Calculated properties

compound	space group	case	method	remark	formation enthalpy [eV]
InSb3S6	Cm	neutral S vacancy (V_S) (site 2 of 6), 30-atom cell, from the pure elements	PET-MAD-S 1.6+D3(BJ) (machine-learned potential)	-	1.63
ordered Mg0.5Zn0.5O	P3m1	neutral Zn vacancy (V_Zn), 36-atom cell, from the pure elements	MS2	doubtful: it includes the strain energy of another functional's geometry	5.58
BiSbTe3	-	neutral Bi antisite on the Te site (Bi_Te) (next to 2 Bi and 1 Sb) in a sheet, 20-atom cell, from the pure elements	PET-OMAD-S (machine-learned potential)	-	0.73
hafnium zirconium nitride (Hf2Zr2N3)	R3m	neutral N vacancy (V_N) (site 3 of 3), 28-atom cell, from the pure elements	PBEsol	-	3.49
GaAlNP	R3m	neutral Al antisite on the P site (Al_P), 28-atom cell, from the pure elements	PBEsol	-	1.62
copper indium aluminum oxide (Cu2InAlO4)	P-3m1	neutral O vacancy (V_O) (next to 1 Cu), 32-atom cell, from the pure elements	SevenNet-l3i5 (machine-learned potential)	-	3.81
WRuN	P4/nmm	neutral W vacancy, 24-atom cell, from the pure elements	r2SCAN	-	-1.19
indium gallium aluminum nitride (InGaAl2N4)	P-42m	neutral N interstitial (N_i), 32-atom cell, from the pure elements	PBE	doubtful: it includes the strain energy of another functional's geometry	4.32
Li2Be2GeS	P4mm	neutral Ge vacancy, 24-atom cell, from the pure elements	PBE+D3(BJ)	doubtful: it includes the strain energy of another functional's geometry	3.15
osmium tin oxide (Os3Sn15O14)	Cm	neutral Sn vacancy (V_Sn) (site 5 of 11), 32-atom cell, from the pure elements	SevenNet-0 (machine-learned potential)	-	2.88
titanium sulfide (TiS2)	-	neutral S vacancy (V_S) in a sheet, 48-atom cell, Ti-rich	PBE	doubtful: it includes the strain energy of another functional's geometry	-0.67
Al2GaP2As	Imm2	neutral Al antisite on the Ga site (Al_Ga), 30-atom cell, from the pure elements	MACE-MPA-0 (machine-learned potential)	-	-0.38
hafnium zirconium titanium oxide (HfZrTi2O8)	I-4m2	neutral O vacancy (V_O) (site 2 of 2), 36-atom cell, from the pure elements	PW91	doubtful: it includes the strain energy of another functional's geometry	5.96
GeTi3O8	C2/m	neutral Ge vacancy (V_Ge), 48-atom cell, from the pure elements	WC	doubtful: it includes the strain energy of another functional's geometry	10.35
Be5CdO6	Cm	neutral O vacancy (site 5 of 6), 36-atom cell, from the pure elements	MACE-MPA-0 (machine-learned potential)	-	5.50
Mo2S2SeTe	P3m1	neutral Mo-on-Se antisite, 24-atom cell, from the pure elements	PBEsol	doubtful: it includes the strain energy of another functional's geometry	5.05
PtCuAl2 intermetallic	P4/mmm	neutral Pt vacancy (V_Pt), 32-atom cell, from the pure elements	PBEsol	-	1.98
ordered Si0.75Ge0.25O2	C2	neutral O vacancy (V_O) (site 2 of 4), 24-atom cell, from the pure elements	PBE	doubtful	4.77
CaN2	I4/mmm	neutral Ca vacancy, 24-atom cell, N-rich	r²SCAN+D3(BJ)	doubtful: it includes the strain energy of another functional's geometry	1.04
fcc Pd	-	neutral H interstitial (H_i), 27-atom cell, from the pure elements	PBEsol	-	-0.28
ordered Sn0.0625Ge0.0625Si0.875	Cm	neutral Si vacancy (V_Si) (site 10 of 10), 32-atom cell, from the pure elements	r2SCAN	doubtful: it includes the strain energy of another functional's geometry	2.17
wurtzite GaN	P63mc	neutral N vacancy, 36-atom cell, Ga-rich	PBEsol	-	2.73
titanium tantalum silicide (TiTaSi4)	F222	neutral Ti antisite on the Ta site (Ti_Ta), 36-atom cell, from the pure elements	PBE	-	-0.35
gadolinium indium nitride (GdInN2)	R-3m	neutral In vacancy (V_In), 28-atom cell, from the pure elements	PBE	-	4.02
TaNb2P3	Cm	neutral Nb vacancy (site 2 of 4), 36-atom cell, from the pure elements	PET-OMat-S (machine-learned potential)	-	3.70
Mo4S3Se4Te	P3m1	neutral S vacancy (site 1 of 3), 48-atom cell, from the pure elements	r²SCAN+rVV10	doubtful: it includes the strain energy of another functional's geometry	3.53
NaYS2	R-3m	neutral Na vacancy, 28-atom cell, from the pure elements	PBE	doubtful: it includes the strain energy of another functional's geometry	3.43
barium zirconium niobium oxide (Ba2ZrNbO6)	P4/mmm	neutral O vacancy (V_O) (next to 1 Nb and 1 Zr), 30-atom cell, from the pure elements	SevenNet-0 (machine-learned potential)	-	6.29
GeSi3C3Sn	P3m1	neutral C vacancy (V_C) (next to 3 Si and 1 Sn), 32-atom cell, from the pure elements	PBEsol	doubtful: it includes the strain energy of another functional's geometry	1.16
MgSO4	Cmcm	neutral Mg antisite on the S site (Mg_S), 36-atom cell, from the pure elements	MACE-MPA-0 (machine-learned potential)	-	7.27
ordered Zr0.5Ti0.5Si	Pmc21	neutral Zr antisite on the Ti site (Zr_Ti), 32-atom cell, from the pure elements	PET-MAD-S 1.6 (machine-learned potential)	-	-0.43
Zr3HfCN3	Pmmm	neutral Hf antisite on the Zr site (Hf_Zr) (site 1 of 2), 32-atom cell, from the pure elements	PBE	doubtful: it includes the strain energy of another functional's geometry	-0.11